At the DFT-LDA level, a 2D sheet of Hf₂ZrSe₆ [P3̄1m, #162] (3-layer) shows an ionization potential (IP) of 5.65 eV. At the DFT (PBE) level, neutral interstitial nitrogen in β-germanium nitride [P6₃/m, #176] (28-atom supercell) shows a calculated width of the largest electronic gap close to EF of 0.412 eV and a calculated energy gap between occupied and unoccupied states of 0.412 eV. According to PBE+D3(BJ), the (110) surface plane of gamma-copper(I) chloride (film 5.8 angstroms in thickness) (remark: doubtful: it includes the strain energy of another functional's geometry) has a surface energy γ of 0.14 J/m². At the PBE0 level, a neutral oxygen monovacancy (site 3 of 3) in TiSi₃O₈ [Cmmm, #65] (24-atom supercell) shows a calculated width of the largest electronic gap close to EF of 2.203 eV and a calculated energy gap between occupied and unoccupied states of 1.750 eV. According to PET-OMat-S (machine-learned potential), Ge3Si3N8 [Cc] has a ΔEf of -0.63 eV/atom. At the DFT-LDA level, the (100) surface plane of orthorhombic tungsten phosphide (film 5.7 angstroms in thickness) shows a work function of 5.29 eV. According to PBE+rVV10L, the (0001) surface plane of CrSi2-type niobium digermanide (film 6.8 angstroms in thickness) (remark: doubtful: it includes the strain energy of another functional's geometry) has a surface energy γ of 2.02 J/m². According to PET-OMat-S (machine-learned potential), MnNi₄ [I4/mmm, #139] has a ΔEf of -0.01 eV/atom. According to DFT (PBEsol), a neutral carbon monovacancy in NbMoCN [P3m1, #156] (36-atom simulation cell, with respect to the elemental phases) has an E_f of 1.00 eV. According to PET-OMat-S (machine-learned potential), Hf₂TiVO₈ [C222, #21] has a volume per atom of 12.9 A^3/atom. At the DFT-LDA level, a neutral niobium-on-tellurium antisite defect in NbWSe₃Te [P3m1, #156] (24-atom supercell) shows a density of states within about 0.4 eV of the Fermi energy of 0.309 states/eV per atom. At the PBE0@PBE level, a sheet of Bi4S3Se3 [C2/m] (1 layer) shows an EA of 4.66 eV. At the r2SCAN meta-GGA level, the (111) surface plane of fluorite cadmium fluoride [Fm3̄m, #225] (film 9.3 angstroms in thickness) shows an average nearest-neighbour interatomic distance of 2.341 Å, a film thickness measured between the outermost atomic centers of 7.830 Å and a shortest interatomic distance d_min of 2.340 Å. According to r2SCAN meta-GGA, a nickel-for-cobalt substitution in CaCo₂As₂ [I4/mmm, #139] (site fraction 1/10) has a ΔE_sub of -0.29 eV. At the DFT-LDA level, Sn₂GeC₃N₈ [Pm, #6] (remark: doubtful) shows a hole effective mass mh* harmonically averaged over directions of 4.237 m0. According to r2SCAN meta-GGA, the (11-20) surface of α-NiS [P63/mmc] (6.8 Å film) has a work function of 5.09 eV. According to DFT (PBE), RuCuAl₄ [I422, #97] has a density of states within about 0.2 eV of the Fermi energy of 0.512 states/eV per atom. According to DFT-LDA, an oxygen-for-sulfur substitution in iron indium sulfide [I4₁/amd, #141] (site fraction 1/16) (remark: doubtful: it includes the strain energy of another functional's geometry) has a ΔE_sub of -1.22 eV. At the PBE+D3(BJ) level, a 2D sheet of tantalum disulfide [R3̄m, #166] (3-layer) (remark: doubtful: the differences between the cells may be largely numerical noise or rounding) shows a density of states within about 0.2 eV of the Fermi energy of 0.482 states/eV per atom. According to DFT (PBE), the (100) surface plane of CoNiSi₄ [C2/m, #12] (film 6.2 angstroms in thickness) has a work function of 4.98 eV. At the PW91 level, the (112̄0) surface plane of Hf₂PtNiSn₂ [R3m, #160] (film 6.6 angstroms in thickness) shows a work function of 4.12 eV. At the DFT-LDA level, a sheet of HfZrS2Se2 [Cm] (2 layers) shows an EA of 5.54 eV. At the PET-OMAD-S (machine-learned potential) level, La3Sc [Imm2] shows a volume per atom of 30.6 A^3/atom. According to DFT-LDA, the (001) surface plane of cotunnite-type calcium fluoride (film 7.0 angstroms in thickness) has an EA of 1.61 eV. At the DFT (PBE) level, the (001) surface plane of rock-salt lead telluride (film 16.4 angstroms in thickness) shows an ionization potential (IP) of 4.63 eV. As measured, PbTe (Fm-3m) has an ionisation energy of 5 eV (sum of gap and electron affinity). At the PET-MAD-S 1.6 (machine-learned potential) level, ordered Ta₀.₄Nb₀.₆N [Amm2, #38] shows a modulus of rigidity (Hill average) of 211.8 GPa and a Young's modulus (Voigt–Reuss–Hill average) of 504.8 GPa. At the DFT (PBE) level, a (110)-cut slab of iron rhodium (about 11 Å thick, with zirconium in place of the outermost iron) shows a magnetization M of 1.16 Bohr magnetons per atom. According to DFT (PBEsol), a neutral boron-on-nitrogen antisite defect (next to 1 Al and 3 B) in AlBN₂ [P3m1, #156] (36-atom simulation cell, with respect to the elemental phases) has an E_f of 4.96 eV. At the DFT-LDA level, K₅Sr₂Sb₃ [I4/mmm, #139] (remark: doubtful: it includes the strain energy of another functional's geometry) shows a ΔEf of -0.65 eV/atom. According to DFT (PBEsol), a neutral tantalum monovacancy in ordered Ta₀.₅Nb₀.₅Co₂ [F4̄3m, #216] (24-atom supercell) has a density of states within about 0.4 eV of the Fermi energy of 1.399 states/eV per atom. According to PBE+D3(BJ), PbCdTe₂ [R3m, #160] has a volume per atom of 37.1 A^3/atom. At the DFT (PBE) level, yttrium oxide [R3̄c, #167] shows a ΔEf of -3.56 eV/atom. In experiments on Y2O3 (Ia-3), the formation enthalpy is -3.9 eV/atom (298 K).